Compound  Symmetry  System  Theory  WF [eV]
ScVPt2Sn2  Pmn21  (011) surface, ending in Pt0.5Sn (out of ScPtSn) over VPtSn  DFT (r2SCAN)  4.34
Y3Ag2Al7  R-3m, no. 166  (10-11) surface plane, Ag-terminated, with 2 Al beneath  DFT (r2SCAN)  4.31
Mo2CoB2  Immm, no. 71  (001) surface plane, terminated by a half-occupied layer of CoB2, with Mo beneath  DFT (r2SCAN)  5.25
LaNiO2  P4/mmm  (100) surface, ending in NiO over LaO  DFT (r2SCAN)  4.45
In4As3Te  I-42m, no. 121  (101) surface plane, Te-terminated, with In beneath  r2SCAN+rVV10  4.51
thiospinel NiRh2S4  -  (111) surface plane, Rh-terminated, with Ni beneath  DFT (r2SCAN)  4.43
AgMn4O8  I4/m, no. 87  (310) surface plane, O-terminated, with 2 O beneath  DFT (r2SCAN)  6.47
Rh2Al5  P63/mmc, no. 194  (10-10) surface plane, terminated by a half-occupied layer of Al, with Al beneath  DFT (r2SCAN)  4.41
MoSi2-type Au2Al  I4/mmm, no. 139  (101) surface plane, terminated by a half-occupied layer of Al, with Au beneath  DFT (r2SCAN)  4.49
A15 Mo3Al  Pm-3n  (110) surface, ending in half a plane of Al over Mo  DFT (r2SCAN)  4.45
YGe2  Cmmm, no. 65  (001) surface plane, Y2Ge3-terminated, with Y2Ge5 beneath  DFT (r2SCAN)  3.62
L12-ordered Mn3Ir  -  (100) surface plane, MnIr-terminated, with 2 Mn beneath  DFT (r2SCAN)  4.52